Computed values

Calculations on Re3Ga [Cmcm] with SCAN (remark: doubtful: it includes the strain energy of another functional's geometry) yield a formation energy per atom of 0.08 eV/atom. Calculations on TaVO5 [P21/m] (at 6 GPa) with r2SCAN yield a hole effective mass m_h* harmonically averaged over directions of 2.429 m_e. With GFN1-xTB (tight binding), we obtain for orthorhombic Si2CN4 [Aea2, no. 41] (+2.4% biaxial strain in the (001) plane) a total energy per atom referenced to zero strain of 16.40 meV atom⁻¹ and a ⟨σ_∥⟩ (tension positive) of 7.524 GPa. With r2SCAN, we obtain for AlTaO4 [P-4m2] a formation energy per atom of -3.01 eV/atom. Calculations on ScInGa2O6 [R3] with PBEsol yield a formation energy per atom of -2.27 eV/atom. Calculations on monoclinic AlGa2BiP4 [Pm, no. 6] with r2SCAN yield a density of electronic states g(E) within roughly 0.2 eV on either side of the Fermi level of 0.063 states/eV per atom. With WC, we obtain for rhombohedral ordered Cd0.5Zn0.5SnO3 [R3, no. 146] a calculated lowest direct bandgap of 1.244 eV. Calculations on orthorhombic NiMnLi2F7 [Imma, no. 74] with PBE+U yield a formation energy per atom of -2.74 eV/atom.